Simulation summary

With DFT-PBEsol, we obtain for trigonal PbZnPAs in P3m1 a volume of 24.7 Å³ per atom.